Computed values

Q: What does HSE06//r2SCAN+rVV10 give for the removal of one surface atom as H2O(g) on MgO(100) (initially clean) + 11.4 HBr(ads) per nm² (1.41 nm² supercell) (remark: not checked against measurements; a rebuilt layer, which a real surface needn't reach; an upper bound)?
A: The removal energy of the most easily removed site found, with surface species providing any ligands is 0.69 eV.

Q: What does transition-state theory on rev-vdW-DF2//r2SCAN+rVV10 give for the reaction Mo(NtBu)2(NMe2)2 → Mo(NtBu)2(NMe2)* + NMe2* (Mo(NtBu)2(NMe2)2 = bis(tert-butylimido)bis(dimethylamido)molybdenum) at a full inhibitor layer of butylphosphonic acid (bound by BuPO3H2 → PC4H10O3* + ½ H2; 5.6 per nm²), less one molecule per cell, on pristine TiN(100) (lateral cell area 1.78 nm², under 10 Pa of gas) (remark: not checked against measurements; from a constrained structure, not a true saddle; with estimated vibrations)?
A: The log10(k/s⁻¹) from the adsorbed state at 250 °C is -63.1.

Q: What does r2SCAN+rVV10 give for wurtzite AlN with La on 8.33% of the cation sites ((0001) film at +3% biaxial strain, one quasi-random Al44La4N48 cell)?
A: The V/N_cation is 23.09 Å^3, the lattice parameter ratio c/a is 1.518, the u_avg (wurtzite internal parameter) is 0.3919 and the in-plane film stress, averaged over the two in-plane directions (tensile > 0) is 10.7 GPa.

Q: What does r2SCAN + T-matrix and Boltzmann transport give for an As interstitial defect (As_i) in Si (silicon) (+1 charge state, 1 × 10²⁰ defects per cm³, excluding phonon scattering by free carriers) (remark: this method missed its lab check on dopants that give free carriers)?
A: The average inverse relaxation time for phonon-defect scattering at 1 THz is 0.66 ns⁻¹, the average inverse relaxation time for phonon-defect scattering at 1.5 THz is 5.5 ns⁻¹, the average inverse relaxation time for phonon-defect scattering at 2 THz is 150 ns⁻¹, the average inverse relaxation time for phonon-defect scattering at 3 THz is 280 ns⁻¹, the average inverse relaxation time for phonon-defect scattering at 4 THz is 190 ns⁻¹ and the average inverse relaxation time for phonon-defect scattering at 6 THz is 160 ns⁻¹.

Q: What does GGA-PBEsol give for Co at the C position (Co_C) in 4H-silicon carbide (4H, C k site, +1 charge state, off-center Co, resembling a vacancy–interstitial pair) (remark: from a small supercell, whose images affect the defect strongly)?
A: The interatomic distance from Co to each of its 2 nearest Si among the neighbours of Co and of its original site is 2.09 angstrom, the Co–Si distance for the 3rd nearest Si atom among the neighbors of Co and of its initial site is 2.09 angstrom, the minimum cobalt–carbon separation within the combined coordination environment of Co and its starting site is 2.15 angstrom, the length of each of the 2nd through 3rd shortest Co–C contacts, counting neighbors of Co and of its unrelaxed position is 2.18 angstrom and the interatomic distance between Co and the 4th nearest of the silicon atoms neighboring it or its starting position is 3.13 angstrom.

Q: What does binary-encounter-Bethe (BEB) theory on Hartree-Fock orbitals with an ωB97M-V threshold give for gaseous WPhCl5 (name: pentachloro(phenyl)tungsten) (remark: not checked against measurements; Hartree-Fock's electronic state may differ from DFT's)?
A: The total electron impact ionisation cross-section at 70 eV is 30.8 Å², the total electron impact ionisation cross-section at 100 eV is 29.9 Å², the total electron impact ionisation cross-section at 200 eV is 23.5 Å², the total electron impact ionisation cross-section at 500 eV is 13.7 Å² and the total electron impact ionisation cross-section at 1000 eV is 8.29 Å².

Task: estimate the one-shot HSE06 on r2SCAN+rVV10 orbitals and geometries result for a free-standing (001) film of 6 cation layers cut from monoclinic (P21/c) HfO2 (at +1.5% biaxial strain, bare) (remark: not checked against measurements; the k-mesh can miss a band edge).
Answer: average ionization potential of the two surfaces 8.02 eV, electron affinity referenced to the mean vacuum level of the two surfaces 2.67 eV and computed band gap E_g (counting any surface states) 5.36 eV

Q: What does r2SCAN-D4/SMD//B3LYP-D4 with no outer waters give for the aqueous conversion of [Pb(C3H4N2)(H2O)4]²⁺ (roughly square pyramidal, singlet, ligand bound by 1 ring N, protonated at ring N) to [Pb(C3H4N2)(H2O)2]²⁺ (trigonal pyramidal, singlet, ligand bound by 1 ring N, protonated at ring N) (balanced by liquid water; ligand, in any protonation state: pyrazole) (remark: not checked against measurements)?
A: The standard Gibbs energy change (ΔG°, 25 °C) is 2.9 kJ/mol.

Q: What does RPBE give for interfacial Ti at coincident Mo(110)/3C-SiC(111) (Si-terminated) (area per solute 0.84 nm², supercell with 6:5 surface cells, rotation angle 19.5°, in-plane strains in SiC of 2.3% and 0.2%) (remark: the same calculation in r2SCAN missed its lab check; an idealized interface, with no sites tried inside the SiC; includes a transfer of charge that parted faces wouldn't have)?
A: The effect of solute on work of separation, per solute atom, Rice-Wang (positive = cohesion-enhancing, negative = embrittling), SiC-side fracture surface carrying the solute is 0.59 eV.

Task: estimate the r2SCAN meta-GGA result for an O atom (bonded to 3 In at 2.04 to 2.10 Å) in a-In-Zn-O (cation ratio In:Zn = 5:1) (non-defective cell, melt-quench realization 1) (remark: such values missed their lab check; a learned potential made the glass).
Answer: C_Q(¹⁷O) 5.03 MHz and asymmetry parameter η of the electric field gradient tensor 0.18

Task: estimate the r2SCAN meta-GGA result for the Σ19 (331)[1-10] symmetric tilt grain boundary in fcc Au (remark: this method missed its lab check).
Answer: grain boundary energy per unit area 0.322 J/m^2 and interfacial excess volume per unit area 0.35 angstrom

Task: estimate the GGA-PBEsol result for randomly placed interstitial O atoms in TiSi2 (Cmcm) (6.1 per 100 lattice sites).
Answer: Fermi-level DOS per atom 0.35 states/(eV atom)

Q: What does rev-vdW-DF2 with HSE06 band edges give for Y on Zr's site in ZrO2 (P42/nmc) (with the pure elements as reservoirs) (remark: not checked against measurements)?
A: The formation energy for E_F in the middle of the band gap is 0.39 eV and the q minimizing the formation energy E_f(q) at E_F = E_g/2 above the VBM is -1 e.

Task: estimate the r2SCAN meta-GGA result for F at the Σ13 symmetric tilt grain boundary of bcc Mo with boundary plane (510) and tilt axis [001] (0.76 nm² per solute atom) (remark: this method missed its lab check).
Answer: solute binding energy at the most stable site relative to a substitutional site in bulk Mo, negative if bound -2.95 eV

Task: estimate the r2SCAN meta-GGA result for regular Zn-O bond near the a-Al2O3/a-InGaZn4O7 interface (0.2 Å into the amorphous Al2O3 from interface 1, total charge 0, reaction: among the atoms of Zn-O + HF, a step that breaks Zn-O, O-H, O-Al, Al-O, Al-O, Al-O, Al-O and F-H and forms Ga-O, O-Al, O-Al, O-Al, Al-O, Al-F, Al-O, Al-O, Al-O, Al-F, Al-O and O-H) (remark: one path at one site in one model; a more direct path may be much lower; an end point may not be fully relaxed; more than one step, with one saddle converged; the products have a lower arrangement; not checked against measurements).
Answer: reverse energy barrier 0.74 eV

Q: What does LAK on r2SCAN geometries give for an H atom (of a hydroxyl; nearest O at 0.986 and 1.80 Å; its O has Zn at 1.93 Å (which has 4 O), In at 2.08 Å (6 O)) at interstitial H (charge +1; as a hydroxyl; nearest metals Zn at 2.5 Å, In at 2.6 Å, Ga at 3.0 Å, In at 3.0 Å and In at 3.2 Å) in InGaZnO4 (amorphous) (remark: such values missed their lab check, which had only other elements; a learned potential made the glass; includes a lasting rearrangement of the glass)?
A: The ²H C_Q is 0.229 MHz and the asymmetry parameter η of the electric field gradient tensor is 0.09.

Q: What does r2SCAN meta-GGA give for a Zn atom (bonded to 4 O; 1.89 Å from the defect) at an O vacancy holding one H (charge -1; as H on metal; the missing O was bonded to 4 Zn; nearest metals Zn at 1.9 Å, Zn at 2.1 Å, Zn at 2.1 Å, Zn at 2.8 Å and Zn at 3.0 Å) in amorphous In-Ga-Zn oxide (In:Ga:Zn = 1:1:4) (remark: such values missed their lab check; a learned potential made the glass; it may ionize in a larger cell; metals trap two of the electrons, and in HSE06 such forms are almost never as stable as charge +1)?
A: The C_Q(⁶⁷Zn) is 36.0 MHz and the asymmetry parameter η of the electric field gradient tensor is 0.43.

Q: What does LC-ωPBE-D3(BJ)/SMD//B3LYP-D4 with no outer waters give for the aqueous equilibrium [Ce(HO2)2(H2O)5]⁺ + HO2⁻ ⇌ [Ce(HO2)3(H2O)3] + 2 H2O (ligand, in any protonation state: peroxide) (remark: the same calculation in ωB97M-V/SMD missed its lab check; the method's mean absolute error on like measurements is 8.8 log units)?
A: The base-10 logarithm of the binding constant K at 25 °C is 10.0.

Task: estimate the PBE0-D3(BJ)//ωB97X-D3(BJ) result for gaseous HfCp(NH2) (name: amido(cyclopentadienyl)hafnium) (remark: not checked against measurements).
Answer: vertical IP 6.19 eV, IE_ad 5.84 eV, VEA 0.25 eV, EA (adiabatic) 0.30 eV and anion vertical detachment energy 0.30 eV

Task: estimate the HSE06 hybrid DFT result for H_i near the interfaces of the HfO2/SiO2/Si(110) stack (2.3 Å into the amorphous HfO2 from interface 3, the second interface of SiO2 with HfO2, bonded to 1 O at charge +1, bonded to 3 Hf at charge -1) (remark: one site in one model; one charge is only metastable; its depth differs with its charge; this method missed its lab check).
Answer: thermodynamic charge-state transition energy (+1/-1) from the top of the silicon valence band 1.27 eV, thermodynamic transition level (+1/-1), energy below the conduction band minimum of Si -0.15 eV, E(+1/-1) − E_V, with E_V of amorphous HfO2 3.92 eV, depth of the (+1/-1) defect level below the conduction band edge of amorphous HfO2 1.63 eV, E(+1/-1) − E_V, with E_V of amorphous SiO2 4.51 eV and depth of the (+1/-1) defect level below the conduction band edge of amorphous SiO2 2.96 eV

Task: estimate the PBEsol ΔSCF on r2SCAN+rVV10 geometries result for a surface Cu atom (bonded to 9 Cu, and to Zn of the adsorbate; level with the adsorbate-free surface's top heavy atom; one of 3 alike) beside reacted ZnMe2 (split into CH3Zn (on Cu) and CH3 (on Cu)) on bare Cu(111) surface (θ = 1.14 nm⁻²) (remark: its lab check passed, but had no case like this; other products may be lower).
Answer: Cu 2p3/2 core-level binding energy relative to E_F (calibrated against one experimental peak) 932.74 eV and Cu 2p3/2 core-level shift with respect to the substrate line -0.07 eV

Task: estimate the r2SCAN ΔSCF on HSE06 geometries result for an O atom (bonded to 2 Si at 1.61 to 1.68 Å with an angle of 134°; 3.3 Å from the defect's centre; 0.8 Å into the amorphous SiO2 from the interface) at a Si dangling bond (backed by two Si and one Ge) (charge -1; 0.5 Å into the Si0.5Ge0.5 from the interface) in a stack of SiO2/Si0.5Ge0.5(001) system with the in-plane lattice parameter fixed to that of Si (remark: atoms' shifts narrowly missed their lab check; one small model of the interface; the alloy is an ordered stand-in).
Answer: E_B(O 1s, with defect) − E_B(O 1s, same atom without defect) -0.53 eV

Task: estimate the r2SCAN meta-GGA result for the Sb-S pair (Sb_Ge–S_Ge) in Ge (germanium) (trigonal C_3v center with net charge +1, cell parameters taken from experiment).
Answer: average S–Ge bond length (3 bonds of the defect S, 64-site supercell, single k-point) 2.391 angstrom and total magnetic moment (spin contribution) 0 μB

Q: What does HISS give for an Ga3≡N• dangling bond near the Si3N4/polar Al0.25Ga0.75N interfaces (0.9 Å into the Al0.25Ga0.75N from interface 2, the N face, (000-1), of Al0.25Ga0.75N against Si3N4, total charge 0, reaction: N• + H2 → N-H + H) (remark: one path at one site in one model; the released atom ends up bonded, not free; not checked against measurements)?
A: The apparent reaction barrier measured from the isolated neutral dangling bond and gaseous H2 is 0.85 eV, the relative energy of the final state (zero: separated neutral dangling bond and H2 gas molecule) is -0.35 eV and the ΔE_rxn (separated reactants → separated products) is -0.29 eV.